First-principles data

- c-Si, interstitial C atom next to an interstitial N atom, charge 0, spin 1/2, about Cs symmetry, nucleus: Si with 4 Si at 2.32 to 2.36 Å, 3.42 Å from the atom with the most spin, mean of 2 alike: HSE06 (remark: the isotropic part lacks core polarization) smallest-magnitude principal value of the ²⁹Si hyperfine tensor -27.1 MHz, ²⁹Si principal hyperfine coupling constant (intermediate in magnitude) -27.7 MHz, ²⁹Si A-tensor eigenvalue of greatest magnitude -41.7 MHz
- clean Si(001)-2×1, with its top layer of As, neutral C atom on Si's site, 2.36 nm² cell: RPBE//r2SCAN+rVV10 (remark: r2SCAN+rVV10 missed its lab check) energy change on moving the atom from the ninth to the second layer 0.54 eV, ΔE(9→3) between dimer rows, negative when favorable 0.54 eV, segregation energy to the 3rd atomic layer from the 9th, under a dimer row (negative = energetically favored) -0.83 eV, E(layer 4, between dimer rows) − E(layer 9) 0.34 eV, fourth-layer segregation energy under a dimer row, referenced to the ninth layer, negative if favourable -0.50 eV, ΔE(9→6), negative when favorable -0.03 eV